First-principles data

1. WMoCuAl5 (P4/mmm, tetragonal): PBEsol electronic DOS in a window of about ±0.4 eV centered on the Fermi energy 0.189 states/eV per atom
2. Na4SSe (P4/mmm, tetragonal), (101) face, film 15.3 angstroms in thickness: HSE06@PBE calculated bandgap 3.11 eV
3. Pt3S2Se4 (C2/m, monoclinic), two-dimensional crystal, 2-layer: rev-vdW-DF2 CBM depth below vacuum 4.89 eV
4. TaWN2 (P-6m2, hexagonal), (11-20) face, film 7.3 angstroms in thickness: r2SCAN (remark: doubtful: it includes the strain energy of another functional's geometry) specific surface energy 2.35 J/m2
5. YAl3N4 (I4/mmm): revPBE (remark: doubtful: it includes the strain energy of another functional's geometry) ΔE_f -0.88 eV atom⁻¹
6. LaLuO3 (lanthanum lutetium oxide) (P3m1, trigonal), (11-20) face, film 7.5 angstroms in thickness: PBE CBM depth below vacuum 1.37 eV
7. In3GaO6 (R3, rhombohedral), neutral gallium antisite on the indium site (site 1 of 3), supercell size: 40 atoms, reference: pure elements: PBEsol E_form -0.34 eV
8. YCd4SbS2O2 (P4/mmm, tetragonal): PBE (remark: doubtful: the cell and its end members may not have kept one structure) enthalpy of mixing ΔH_mix from the P4/mmm end members YCd4SbO4 and YCd4SbS4 130.4 meV/atom